Rb₂Cd₂O₃ (P2₁/c, No. 14) / r2SCAN+rVV10 / density: 5.52 g/cm³ / energy above competing phases: 2 meV/atom / cohesive energy: 3.14 eV/atom
LiCuMnS2 (P-4m2) / DFT-PBE / largest atomic moment: 3.72 μB / magnetisation: 0.00 T / lead of parallel spins over the best other order: -241 meV per magnetic atom
K2NiF4-type Rb₂NiF₄ / DFT (r2SCAN) / net magnetic moment: 0.00 μB per atom
MnFeGaSe4 (I-4), transition: Curie / r2SCAN linear response, Monte Carlo / Curie temperature by linear response: 447 K
triiron phosphide (Fe₃P) (I-4, No. 82), transition: Curie / PBE force theorem, Monte Carlo / Curie temperature by the force theorem: 874 K [measured: Curie temperature = 716 K (crystalline compound)]
Pb₂Y₂O₇ (Fd-3m, No. 227) / DD-r2SCANH with spin-orbit coupling / excess of the least direct gap over the band gap by DD-r2SCANH: 0.00 eV
LiTbGa6 (Fm-3m) / DFT (r2SCAN) (remark: 4f levels left out) / calculated band gap: 0.00 eV
PaTi₂Si₂C (P4/mmm, No. 123) / DFT (r2SCAN) / formation energy: -0.76 eV per atom
lithium manganese(III) oxide (LiMnO₂) (P-1, No. 2) / r2SCAN+U+rVV10 / net magnetic moment: 0.00 μB per atom
Cs₂InIO₆ (Fm-3m, No. 225) / r2SCAN+rVV10 / volume: 14.6 Å³ per atom
CaMnSb₂ (Pnma, No. 62) / DFT (r2SCAN) / density: 5.36 g/cm³ / energy above competing phases: -19 meV/atom / cohesive energy: 3.30 eV/atom / states at Fermi level: 0.02 per eV per atom [measured: density = 5.43 g/cm³ (SrZnSb2 type, single crystal, X-ray density, X-ray diffraction)]
Ag₂InAlSe₄ (I-4, No. 82) / DFT (r2SCAN) / electronic permittivity by r2SCAN: 6.99
tetragonal bismuth chloride oxide (P4/nmm, No. 129) / hybrid DFT (HSE06) / calculated least direct gap: 4.08 eV [measured: smallest direct gap = 3.5 eV (298 K, optical absorption)]
cadmium disulfate (CdS₂O₇) (P2₁/c, No. 14) / an optimally tuned hybrid with spin-orbit coupling / calculated band gap: 8.65 eV
ferric phosphate (FePO₄) (P6₃, No. 173) / r2SCAN+U / formation energy: -2.16 eV per atom [measured: FePO4 (phase not stated): formation enthalpy = -299.6 kcal/mol (298 K)]
Pd₅TlAl₂ (P4/mmm, No. 123) / DFT (r2SCAN) / shear modulus: 43 GPa / Young's modulus: 118 GPa
Ag₃CoF₆ (P2₁/c, No. 14) / r2SCAN+U / volume: 13.7 Å³ per atom
LiZn₂InSe₄ (Pmn2₁, No. 31) / G0W0 from r2SCAN, before the exciton / calculated band gap by G0W0, before the exciton: 2.87 eV
Pd(BF4)F3 (P3m1) / DFT (r2SCAN) / formation energy: -2.02 eV per atom
K₂SiP₂ (Ibam, No. 72) / hybrid DFT (HSE06) / calculated band gap: 1.98 eV
KZnCrO3 (R3m) / DFT (r2SCAN) / density: 4.73 g/cm³ / energy above competing phases: 24 meV/atom / cohesive energy: 4.34 eV/atom
CuScTe₂ (P3m1, No. 156) / DFT (r2SCAN) / volume: 26.0 Å³ per atom
Th2TiGeF16 (Pm) / PET-MAD, harmonic, on a structure that the potential relaxed and DFT didn't / lowest optical phonon at Γ (negative if imaginary) by a learned potential: -36 cm⁻¹ / highest phonon at Γ without the LO shift by a learned potential: 740 cm⁻¹ / lowest phonon among the waves that double the cell (negative if imaginary) by a learned potential: -42 cm⁻¹ / most imaginary phonon (negative, or 0 if there is none) by a learned potential: -42 cm⁻¹ / top of the phonon spectrum by a learned potential: 755 cm⁻¹
GeSi₂O₆ (I2₁2₁2₁, No. 24) / DFT (r2SCAN) / volume: 15.1 Å³ per atom